DFT results

| formula | space group | system | functional | result |
|---|---|---|---|---|
| In2SrAs2 | P2/m | - | AMSET without the carriers' screening of phonons (r²SCAN's bands fitted to HSE06's, with spin-orbit coupling) | μn at 600 K from AMSET 215 cm²/(V s); n-type PF_max at 600 K calculated with AMSET 6.4 μW/(cm K²); S (AMSET, ne = 10¹⁹ cm⁻³, T = 600 K) -158 μV/K; zT_max (n-type, 600 K, assumed κ_lat) 0.30; AMSET electron mobility along the second-best axis at 600 K 256 cm²/(V s); inverse electron lifetime due to polar phonons in the impurity-free crystal at 600 K 52.9 per ps |
| Sb2TeS2 | R-3m | - | AMSET without the carriers' screening of phonons (r²SCAN's bands fitted to HSE06's, with spin-orbit coupling) | μn at 600 K from AMSET 44 cm²/(V s); n-type PF_max at 600 K calculated with AMSET 17.3 μW/(cm K²); S (AMSET, ne = 10¹⁹ cm⁻³, T = 600 K) -354 μV/K; zT_max (n-type, 600 K, assumed κ_lat) 0.70; AMSET electron mobility along the second-best axis at 600 K 59 cm²/(V s); inverse electron lifetime due to polar phonons in the impurity-free crystal at 600 K 120.7 per ps |
| AgZn2InS4 | I-4 | temperature: 600, bands: hse06, carriers: electrons, doping: 19 | AMSET without the carriers' screening of phonons (r²SCAN's bands fitted to HSE06's, with spin-orbit coupling) | μn at 600 K from AMSET 90 cm²/(V s); AMSET electron mobility along the second-best axis at 600 K 89 cm²/(V s); ratio of POP to total scattering rate for electrons in the pristine crystal at T = 600 K 96 %; inverse electron lifetime due to polar phonons in the impurity-free crystal at 600 K 90.1 per ps; AMSET-calculated mobility at 600 K for an electron concentration of 10¹⁹ cm⁻³ 67 cm²/(V s); electrical conductivity at an electron concentration of 10¹⁹ cm⁻³ and 600 K (AMSET) 107 S/cm |
| Cu2MgSiS4 | Pmn21 | - | AMSET without the carriers' screening of phonons (r²SCAN's bands fitted to HSE06's, with spin-orbit coupling) | μn at 600 K from AMSET 68 cm²/(V s); n-type PF_max at 600 K calculated with AMSET 6.6 μW/(cm K²); S (AMSET, ne = 10¹⁹ cm⁻³, T = 600 K) -254 μV/K; zT_max (n-type, 600 K, assumed κ_lat) 0.27; AMSET electron mobility along the second-best axis at 600 K 70 cm²/(V s); inverse electron lifetime due to polar phonons in the impurity-free crystal at 600 K 66.3 per ps |
| AgSbTeO6 | P-31c | - | AMSET without the carriers' screening of phonons (r²SCAN's bands fitted to HSE06's, with spin-orbit coupling) | μn at 600 K from AMSET 18 cm²/(V s); n-type PF_max at 600 K calculated with AMSET 2.2 μW/(cm K²); S (AMSET, ne = 10¹⁹ cm⁻³, T = 600 K) -248 μV/K; zT_max (n-type, 600 K, assumed κ_lat) 0.11; AMSET electron mobility along the second-best axis at 600 K 21 cm²/(V s); inverse electron lifetime due to polar phonons in the impurity-free crystal at 600 K 258.2 per ps |
| PdBiSbO6 | P312 | - | AMSET without the carriers' screening of phonons (r²SCAN's bands fitted to HSE06's, with spin-orbit coupling) | μn at 600 K from AMSET 14 cm²/(V s); n-type PF_max at 600 K calculated with AMSET 2.6 μW/(cm K²); S (AMSET, ne = 10¹⁹ cm⁻³, T = 600 K) -280 μV/K; zT_max (n-type, 600 K, assumed κ_lat) 0.13; AMSET electron mobility along the second-best axis at 600 K 14 cm²/(V s); inverse electron lifetime due to polar phonons in the impurity-free crystal at 600 K 241.5 per ps |
| ordered Mg0.2Zn0.8Se | P3m1 | - | AMSET without the carriers' screening of phonons (r²SCAN's bands fitted to HSE06's, with spin-orbit coupling) | μn at 600 K from AMSET 114 cm²/(V s); n-type PF_max at 600 K calculated with AMSET 2.9 μW/(cm K²); S (AMSET, ne = 10¹⁹ cm⁻³, T = 600 K) -151 μV/K; zT_max (n-type, 600 K, assumed κ_lat) 0.15; AMSET electron mobility along the second-best axis at 600 K 121 cm²/(V s); inverse electron lifetime due to polar phonons in the impurity-free crystal at 600 K 88.7 per ps |
| AgMg2InSe4 | Cm | - | AMSET without the carriers' screening of phonons (r²SCAN's bands fitted to HSE06's, with spin-orbit coupling) | μn at 600 K from AMSET 79 cm²/(V s); n-type PF_max at 600 K calculated with AMSET 3.4 μW/(cm K²); S (AMSET, ne = 10¹⁹ cm⁻³, T = 600 K) -179 μV/K; zT_max (n-type, 600 K, assumed κ_lat) 0.17; AMSET electron mobility along the second-best axis at 600 K 80 cm²/(V s); inverse electron lifetime due to polar phonons in the impurity-free crystal at 600 K 113.3 per ps |